{"compound": "VGa2Al8", "space_group": "C2/m", "method": "DFT (r2SCAN)", "electrons per atom (filled shells, V 3d)": 4.1, "band centre from the Fermi level (filled shells, V 3d) [eV]": -1.65, "electrons per atom (filled shells, Ga 4s)": 1.1, "band centre from the Fermi level (filled shells, Ga 4s) [eV]": -5.85, "electrons per atom (filled shells, Ga 4p)": 2.1, "band centre from the Fermi level (filled shells, Ga 4p) [eV]": -4.45}
{"compound": "Pt5Bi8I3", "space_group": "C2/m", "method": "r²SCAN+rVV10", "electrons per atom (filled shells, Pt 5d)": 9.0, "band centre from the Fermi level (filled shells, Pt 5d) [eV]": -3.46, "electrons per atom (filled shells, Bi 6s)": 1.9, "band centre from the Fermi level (filled shells, Bi 6s) [eV]": -10.77, "electrons per atom (filled shells, Bi 6p)": 2.9, "band centre from the Fermi level (filled shells, Bi 6p) [eV]": -3.23}